| Formula | Symmetry | Case | Theory | Remark | Result |
|---|---|---|---|---|---|
| adsorbate-free Ru (0001) facet | - | C atom (bonded to H and 2 C) of intact adsorbed pyridine, areal coverage of 0.99 per square nanometer | PBEsol ΔSCF on r²SCAN+rVV10 geometries | not checked against measurements | core-level C 1s binding-energy shift (relative to C bonded to H and 2 C in gaseous pyridine, 1.39 and 1.39 Å from its heavy neighbours, after adding the adsorbate-free surface's work function) -1.28 eV |
| InGaZnO4 (amorphous, quench rate = 3 K/ps) | - | O atom (bonded to 3 In and 1 Zn at 1.97 to 2.27 Å), melt-quench model no. 4, without defects | r²SCAN with semicore states | such values missed their lab check; a learned potential made the glass; the sign means little, as η is near 1 | ¹⁷O quadrupolar coupling constant C_Q -2.28 MHz |
| gas-phase reaction SeH(OtBu) → SeH(OH) + Me2C=CH2 | - | - | transition-state theory on ωB97M-V//PBE0-D3(BJ) | not checked against measurements | log10 of the high-pressure-limit rate constant in s⁻¹ at 200 °C -11.2; log10 of the high-pressure-limit rate constant in s⁻¹ at 300 °C -6.8; log10 of the high-pressure-limit rate constant in s⁻¹ at 400 °C -3.7 |
| tungsten disilicide | No. 139 | C11b structure, uniaxial tension along [100], all other stress components relaxed | RPBE | past the first instability in r2SCAN | true stress at 13.8% tensile strain 33.5 GPa; true stress at 15% tensile strain 33.5 GPa; true stress at 16.2% tensile strain 32.7 GPa; true stress at 17.5% tensile strain 30.0 GPa |
| titanium disilicide | No. 70 | slip by 1/2[1-10] on the (001) plane, interplanar spacing at the slip plane 2.13 Å, lattice parameters b < a < c | r²SCAN | not checked against measurements | γ_usf with in-plane atomic positions held fixed and relaxation along the plane normal 1458 mJ/m²; normalized displacement at the GSFE curve maximum, with atoms relaxed only normal to the fault plane 0.25; τ_max (relaxed only along the normal) 19.42 GPa |
| solid Al(C11H20N2)(Me)3 (C11H20N2 has SMILES CC(C)(C)n1[c-][n+](C(C)(C)C)cc1) | - | molecular crystal, space group P21/c, 4 formula units per primitive cell | PBE0-D4//rev-vdW-DF2 | the same calculation in rev-vdW-DF2 missed its lab check on differences between like compounds | static sublimation energy without vibrational contributions 105.9 kJ mol⁻¹; sublimation enthalpy at 298 K from the static energy with a −2RT correction 100.9 kJ mol⁻¹; static sublimation energy (D4 dispersion term only) 106.6 kJ mol⁻¹ |
| Zn(C2H5)2(a) → Zn(C2H5)(a) + C2H5(a) on the molybdenum (110) surface | - | - | optB88-vdW//rev-vdW-DF2 | the same calculation in rev-vdW-DF2 missed its lab check; the saddle has no imaginary mode on a rigid slab; it probably has a faster way to split | energy barrier for the surface reaction from the adsorbed initial state 0.01 eV; ETS − E(gas-phase reactant) -1.70 eV |
| Al(CH3)2Cp adsorbed on Al/Rh-terminated RhAl(110) | - | - | rev-vdW-DF2 | - | ZPE change on adsorption 0 eV; q_ads (Bader) -0.08 e; ΔΦ upon adsorption (1 adsorbate per 1.01 nm²) -0.88 eV; harmonic ν_max of the adsorbate 3090 1/cm |
| Cl impurity at the coincidence interface of (111)-oriented Cu and (0001)-oriented Ti | - | one solute per 0.66 nm² of interface, lattice-matched at 4:3 surface cells with a 30° twist, mismatch strain of -0.6% and -0.6% taken up by Ti | RPBE | the same calculation in r2SCAN missed its lab check; an idealized interface, with no sites tried inside the Ti; a lower, rearranged form isn't counted; the conductor would break within itself first | Rice-Wang strengthening energy per solute atom (positive = strengthening, negative = embrittling), solute remaining on the Cu surface -2.14 eV |
| amorphous Al2O3 with 7.2 OH per nm² | - | reaction O-H* + MoOCl4 → O-MoOCl3* + HCl at a full inhibitor layer of acetic acid (bound by AcOH + OH* → C2H3O2* + H2O; 5.4 per nm²), less one molecule per cell,, 1.11 nm² cell, gas at 10 Pa | transition-state theory on optB88-vdW//r²SCAN+rVV10 | not checked against measurements; a surface atom is drawn up, over an unknown barrier; an unconfirmed saddle; one patch of a glass that a learned potential made; the reference layer relaxed to a lower form; the slab has a lower form; with estimated vibrations | Arrhenius Ea of the reaction from the adsorbed state at 400 °C 1.76 eV; log10 of the rate constant from the adsorbed state in s⁻¹ at 400 °C 0.0; log10(k_rev/s⁻¹) at 400 °C 10.7; decadic logarithm of the reaction probability per incident molecule at 400 °C -9.3 |
| gas-phase reaction SnMe3(NH2) → SnMe3 + NH2 | - | - | a collision-limit estimate on CCSD(T)//PBE0-D3(BJ) | not checked against measurements | log10 of an upper bound on the high-pressure rate constant in s⁻¹ at 200 °C -18.2; log10 of an upper bound on the high-pressure rate constant in s⁻¹ at 300 °C -11.9; log10 of an upper bound on the high-pressure rate constant in s⁻¹ at 400 °C -7.5 |
| neutral As atom interacting with a neutral Hg atom in vacuum | - | lowest electronic state found, relative to the separated-atom limit | scalar-relativistic PBE0 | not checked against measurements | interaction energy ΔE_int at 0.8 Å 571.7 eV; interaction energy ΔE_int at 0.9 Å 353.9 eV; interaction energy ΔE_int at 1 Å 221.3 eV; interaction energy ΔE_int at 1.1 Å 138.6 eV; interaction energy ΔE_int at 1.2 Å 87.74 eV; interaction energy ΔE_int at 1.3 Å 56.12 eV |
| layered hexagonal ZnO alloyed with Mg (33.3% of the cation sublattice), flat layers imposed | - | εxx = εyy = 0% referred to the wurtzite phase's (0001) plane, one SQS realization, Zn32Mg16O48 | r²SCAN+rVV10 | not checked against measurements | energy referenced to the wurtzite film 201.1 meV per formula unit |
| electron-induced dipolar dissociation (DD) of an isolated ReH molecule into Re⁺ and H⁻ | - | - | CCSD(T)//ωB97X-D3(BJ) | not checked against measurements | thermochemical threshold at 0 K 9.01 eV |
| 4H-SiC(0001), with one H on each top Si atom, after adsorbing 8.1 H per nm² | - | removal of one surface atom as SiH4(g), 0.98 nm² cell | HSE06//r²SCAN+rVV10 | not checked against measurements; a rebuilt layer, which a real surface needn't reach; an upper bound; on the hexagonally stacked one of this polytype's two terraces | minimum removal energy over the sites sampled, any ligands coming from the surface 2.43 eV |
| (0001)-oriented β-Si3N4 with surface concentrations of 6.0 × 10¹⁴ NH2/cm² and 6.0 × 10¹⁴ NH/cm² | - | I atom (bonded to Ti; accepting an H bond from N; one of 4 alike) of intact adsorbed TiI4, areal coverage of 0.67 per square nanometer | HSE06 ΔSCF on r²SCAN+rVV10 geometries | not checked against measurements; a bond of the surface opens | core-level I 3d5/2 binding-energy shift (relative to I bonded to Ti in gaseous titanium tetraiodide) -3.62 eV |
| amorphous SiBCN with 8% H (modelled as Si28B24N54C8H10) | - | one Ar atom | r²SCAN on r²SCAN+rVV10 geometries | not checked against measurements; the glass is a bond-switching model; in some cells counted from a lower form of the glass | median over 5 cells of the minimum solution energy (relative to the free gas, negative if bound) -0.05 eV |
| pseudomorphic Ge on Si(001) | - | Si atom (bonded to 2 Si at 2.35 Å and 2 Ge at 2.38 Å; 0.7 Å into the Si from the interface) in a stack | HSE06 ΔSCF | atoms' shifts narrowly missed their lab check; one small model of the interface; the frozen core made Si's shifts 12% too large in test molecules | Si 2p core-level shift with respect to the mean binding energy in the silicon interior 0.01 eV |
| CH3CCH adsorbate on the Al/Co-terminated CoAl(110) facet | - | - | rev-vdW-DF2 | - | shortest C–Co bond length between adsorbate and surface 2.02 Å; shortest C–Al bond length between adsorbate and surface 2.06 Å; intramolecular C–H bond length of the adsorbed species 1.10 Å; largest C-C bond length inside the adsorbate 1.52 Å |
| bare (110) face of tungsten | - | reaction Mo(cht)(CO)3 → C10H7MoO3* + H* (by C-H scission; Mo(cht)(CO)3 = tricarbonyl(cycloheptatriene)molybdenum) at a full inhibitor layer of bis(dimethylamino)dimethylsilane (bound by SiMe2(NMe2)2 → SiC4H12N* + C2H6N*; 1.3 per nm²), less one molecule per cell,, 1.48 nm² supercell, gas pressure 10 Pa | transition-state theory on rev-vdW-DF2//r²SCAN+rVV10 | not checked against measurements; assumes that the H is carried off; with estimated vibrations | log10 of the net rate per site in s⁻¹ at 150 °C, for this reaction in the absence of competing ones 4.2; log10 of the net rate per site in s⁻¹ at 250 °C, for this reaction in the absence of competing ones 4.1; log10 of the net rate per site in s⁻¹ at 350 °C, for this reaction in the absence of competing ones 4.1 |
| FeB-type hafnium monosilicide | No. 62 | - | RPBE + Boltzmann transport | the same calculation in r2SCAN missed its lab check | a-axis electron mean free path at 295 K, ρλ/ρph 15.6 nm; electron mean free path λ along b at 295 K, from the ρλ product and the phonon-limited resistivity 15.2 nm; phonon-limited electron mean free path at 295 K along the c axis, calculated as ρλ divided by the phonon-limited resistivity 16.3 nm; current-weighted electron MFP along a at 295 K 16.6 nm; electron mean free path along [010], weighted by contribution to the current, at 295 K 16.3 nm; c-axis electron mean free path at 295 K (current-weighted average) 17.3 nm |
| bond-switching model of amorphous SiO2 at normal density | - | one triplet O2 molecule, most stable location in one simulation box, center-to-nearest-atom distance in undisturbed glass: 3.07 Å, shortest O···O contact: 2.97 Å | r²SCAN on r²SCAN+rVV10 geometries | not checked against measurements; the glass is a bond-switching model; the search can miss sites where the gas takes an electron or reacts | energy of solution from the gas phase (negative if energetically favourable) -0.09 eV |
| Pca2_1 ZrO2 (100) slab in vacuum (6 cation layers) | - | P ∥ c, 2 HF(ads) per face, 26 Å² cell | PBEsol on r²SCAN+rVV10 geometries | not checked against measurements; sensitive to the arrangement of H | absolute value of the vacuum-level discontinuity across the film 0.00 eV |
| the gas-phase ligand exchange BBr3 + Zn(C2H5)2 → BBr2CH2CH3 + Zn(C2H5)Br | - | - | PW6B95-D3(BJ)//ωB97X-D3(BJ) | not checked against measurements | ΔHr(T = 298 K) -139.5 kJ mol⁻¹ |
| zincite (zinc(II) oxide) | - | Ar interstitial | DD-RSH-CAM | - | shortest Ar–O separation, defect charge +1 2.12 Å; shortest Ar–Zn separation, defect charge 0 2.24 Å |
| YNiAl2 | Cmcm | r2SCAN structure, axes a < c < b | r²SCAN | - | ballistic-limit conductance per cross-sectional area, current crossing the (001) plane 0.301 ×10¹⁵ S/m²; ballistic-limit conductance per cross-sectional area, current crossing the (100) plane 0.523 ×10¹⁵ S/m²; ballistic-limit conductance per cross-sectional area, current crossing the (010) plane 0.346 ×10¹⁵ S/m²; ballistic-limit conductance per cross-sectional area, current crossing the (110) plane 0.517 ×10¹⁵ S/m²; ballistic-limit conductance per cross-sectional area, current crossing the (101) plane 0.485 ×10¹⁵ S/m²; ballistic-limit conductance per cross-sectional area, current crossing the (011) plane 0.359 ×10¹⁵ S/m² |
| gas-phase reaction AlMe2(NiPr2) → AlMe2(NHiPr) + propene | - | - | ωB97M-V//PBE0-D3(BJ) | not checked against measurements | 298 K reaction enthalpy 58.5 kJ mol⁻¹; ΔG_rxn at 298 K and 1 bar 0.0 kJ mol⁻¹; ΔG_rxn at 500 K and 1 bar -40 kJ mol⁻¹; ΔG_rxn at 700 K and 1 bar -78 kJ mol⁻¹ |
| Si(001)-(2×1) with SB steps having rebonded edges and H passivation away from the reaction site | - | reaction Sb(CH3)3(g) → Sb(CH3)2* + CH3* (dissociative adsorption) at two neighbouring rebonded atoms at a step's foot (bare Si and bare Si), cell cross-section 4.73 nm² parallel to the surface | transition-state theory on HSE06-D3(BJ)//r²SCAN+rVV10 | r2SCAN+rVV10 missed its lab check on barriers | lg(k/s⁻¹), adsorbed state → TS, at 1000 °C 6.8 |
| bond scission of adsorbed CCHCH2CCCHCHC that gives CCHCHCCCH2CC* and H* on iridium (211) | - | - | rev-vdW-DF2 | this method missed its lab check | energy barrier for the surface reaction from the adsorbed initial state 1.03 eV |
| Rh | Fm-3m | free-standing 0.19 nm thick (100) film, 1 atomic layer, 300 K, current along [001] | PBEsol on rescaled r²SCAN geometries | not checked against measurements | G_ball/W 7.34 G₀/nm; ballistic conductance per unit cross-sectional area 3.01 ×10¹⁵ S/m²; ballistic conductance per area normalized to the bulk value 1.26; (σ/τ)/(σ/τ)_bulk at equal constant τ 1.12; majority-spin fraction of the ballistic conductance 33 % |
| gas-phase electron-impact dissociative ionization e + GeCl3(OCH2CF3) → GeCl3⁺ + OCH2CF3 + 2e | - | - | ωB97M-V//ωB97X-D3(BJ) | not checked against measurements | thermochemical threshold at 0 K 12.10 eV |
| Zn on the Co site at the Σ11 (113)[1-10] symmetric tilt grain boundary of fluorite-structured CoSi2 | - | solute coverage 2.13 atoms/nm² | LAK + Landauer transport | the same calculation in r2SCAN missed its lab check on pure metals' clean boundaries; may not be converged | excess specific resistance relative to the clean boundary 0.64 fΩ m²; RA product 2.70 fΩ m²; electron reflection coefficient R (mean) 68.3 %; conductance per area from the Landauer formula 0.2529 ×10¹⁵ S/m² |